DFT results

| Compound | Symmetry | Case | Method | Result |
|---|---|---|---|---|
| Sn$_{5}$SSe$_{2}$Te$_{2}$ | R3m, no. 160 | - | PET-OMAD-S (machine-learned potential) | bulk modulus B 48 GPa |
| GdOF | P4/nmm | - | r2SCAN+SOC | net spin moment 2.33 μB per atom |
| CaMgBiI | R$\bar{3}$m, no. 166 | - | r2SCAN+D3(BJ) | volume 34.1 Å^3/atom |
| KAuSe$_{2}$ | P4/mbm, no. 127 | -1% (100) biaxial strain | WC | computed smallest direct gap 1.104 eV |